Computed values

[PBE0-D3(BJ)] the gas-phase reaction GaF2Cl → GaFCl + F: r(Ga-F), leaving ligand, reactant geometry = 1.720 Å, total Wiberg-Mayer bond order to the leaving ligand = 0.72, relaxed force constant of the bond that breaks = 459 N/m, Σq_Bader over the atoms of the leaving ligand, reactant state = -0.70 e, bond snapping energy (electronic, unrelaxed fragments) = 496 kJ mol⁻¹